Relaxed structures from a DFT study of Y on Al's site next to Zn on Al's site in AlN (P63mc)

They can include metastable forms, forms that only their symmetry keeps from distorting, and reference structures, such as a clean host or a free molecule. Many lattices were held, and may come from another functional. Learned potentials proposed many of the starting structures, and made any amorphous part.

A supercell with the defect (78 Al, 80 N, 1 Y and 1 Zn atoms, charge -1), relaxed in r2SCAN:
160
Lattice="-12.4285 0 0 6.2142 -5.3817 9.9579 -1.5536 13.4542 0" pbc="T T T"
Al -3.102 1.794 0.004
Al -12.449 1.866 0.001
Al -9.307 1.862 0.006
Al -10.876 4.498 0
Al -7.746 4.499 0
Al -1.569 4.507 0.005
Al -12.43 7.182 0.003
Al -9.309 7.154 0.009
Al -6.21 7.177 0.005
Al -3.132 7.153 0.012
Al -7.762 9.861 0.002
Al -4.672 9.863 0
Al -9.268 12.535 0.007
Al -6.22 12.556 0.015
N -1.556 9.745 1.849
N -7.746 -0.904 1.907
N -4.673 -0.897 1.909
N -1.652 -0.839 1.852
N -9.309 1.821 1.907
N -6.215 1.79 1.896
N -3.112 1.811 1.901
N 0.005 1.804 1.904
N -10.874 4.485 1.9
N -7.758 4.495 1.905
N -4.667 4.483 1.901
N -1.556 4.49 1.902
N -9.316 7.168 1.91
N -6.214 7.178 1.907
N -3.126 7.153 1.91
N 0.011 7.163 1.899
N -10.869 9.866 1.9
N -7.765 9.862 1.907
N -4.665 9.866 1.904
N -10.762 -0.83 2.131
Al -7.771 0.893 2.488
Al -4.657 0.897 2.486
Al -1.556 0.892 2.485
Al -9.315 3.602 2.489
Al -6.214 3.58 2.482
Al -3.108 3.593 2.486
Al -0.003 3.594 2.494
Al -10.876 6.275 2.488
Al -7.759 6.283 2.5
Al -4.671 6.272 2.501
Al -1.554 6.284 2.485
Al -9.322 8.967 2.489
Al -6.209 8.969 2.499
Al -3.102 8.963 2.484
Al -0.008 8.97 2.485
Al -7.759 11.66 2.499
Al -4.657 11.671 2.49
Al -10.86 0.936 2.561
Zn -1.583 11.641 2.554
Al -10.838 11.653 2.562
N -9.286 -1.811 4.449
N -6.207 -1.788 4.395
N -3.106 -1.786 4.392
N -7.769 0.897 4.392
N -4.659 0.899 4.389
N -1.551 0.902 4.394
N 1.555 0.937 4.448
N -9.322 3.594 4.385
N -6.214 3.579 4.377
N -3.104 3.589 4.384
N -0.005 3.594 4.393
N -7.762 6.282 4.405
N -4.67 6.277 4.407
N -1.553 6.279 4.382
N 1.549 6.275 4.382
N -9.323 8.969 4.382
N -6.212 8.967 4.408
N -3.104 8.968 4.384
N 0.002 8.969 4.392
N -0.009 -1.801 4.571
Al -7.756 -0.894 5.001
Al -4.653 -0.896 4.981
Al -1.55 -0.894 5.002
Al 1.557 -0.895 4.964
Al -9.315 1.804 4.996
Al -6.213 1.789 4.977
Al -3.103 1.792 4.976
Al -0.008 1.802 4.999
Al -7.766 4.475 4.963
Al -4.661 4.472 4.966
Al -1.556 4.489 4.978
Al 1.551 4.485 4.977
Al -9.332 7.179 4.962
Al -6.215 7.178 5.016
Al -3.102 7.182 4.965
Al -0.003 7.179 4.972
Al -7.775 9.873 4.969
Al -4.644 9.877 4.968
Al -1.553 9.865 5.004
Al 1.552 9.857 4.999
N -7.773 4.453 6.845
N -9.35 7.185 6.845
N -6.234 -3.57 6.854
N -3.087 -3.571 6.859
N 0.001 -3.612 6.911
N 3.103 -3.594 6.895
N -7.764 -0.886 6.894
N -4.661 -0.896 6.883
N -1.565 -0.88 6.905
N 1.568 -0.89 6.891
N -6.214 1.787 6.877
N -3.106 1.79 6.876
N -0.006 1.8 6.895
N 3.11 1.791 6.886
N -4.658 4.458 6.851
N -1.557 4.485 6.879
N 1.55 4.482 6.872
N -3.093 7.18 6.854
N -0.005 7.174 6.867
N -6.222 7.174 6.954
Al 0.004 -1.794 7.436
Al -7.837 6.238 7.427
Al -4.612 6.244 7.435
Al -6.215 9.036 7.436
Al -6.218 -1.782 7.474
Al -3.102 -1.782 7.478
Al 3.107 -1.791 7.469
Al -7.769 0.903 7.479
Al -4.659 0.898 7.47
Al -1.554 0.901 7.482
Al 1.553 0.893 7.468
Al -6.215 3.584 7.457
Al -3.103 3.578 7.47
Al -0.002 3.59 7.476
Al 3.096 3.577 7.468
Al -1.55 6.28 7.469
Al 1.538 6.276 7.461
Al -3.111 8.963 7.474
Al 0 8.96 7.481
Al 3.107 8.969 7.463
N -4.663 -4.221 9.286
N -4.448 6.147 9.285
N 4.396 6.122 9.263
N 1.49 6.265 9.348
N -1.568 -4.494 9.379
N 1.557 -4.488 9.38
N 4.671 -4.482 9.359
N 0 -1.802 9.36
N 3.108 -1.793 9.373
N -6.237 -1.737 9.37
N -3.086 -1.741 9.375
N -4.66 0.906 9.37
N -1.541 0.901 9.379
N 1.54 0.88 9.371
N 4.652 0.913 9.377
N -3.076 3.541 9.368
N 3.053 3.53 9.354
N -6.211 3.593 9.352
N -0.004 3.581 9.372
N -1.52 6.27 9.365
Y -6.256 7.158 9.944
Al -0.002 -3.591 9.951
Al 1.547 -0.908 9.953
Al -4.617 4.432 9.954
Al 4.596 4.412 9.951
Al 3.02 7.156 9.953
